- O vacancy decorated with two H atoms in amorphous InGaZnO4 quenched at 270 K/ps, mean across sites: HISS + transition-state theory with r2SCAN prefactors (remark: a learned potential made the glass; not checked against measurements; in r2SCAN it would probably ionise first at some sites) log10 of the lowest-barrier hop's rate per second (charge 0, from two H on metals to one H on metal and a hydroxyl, at 100 °C) -5.9, log10 of the lowest-barrier hop's rate per second (charge 0, from two H on metals to one H on metal and a hydroxyl, at 250 °C) -0.4, log10 of the lowest-barrier hop's rate per second (charge 0, from two H on metals to one H on metal and a hydroxyl, at 400 °C) 2.7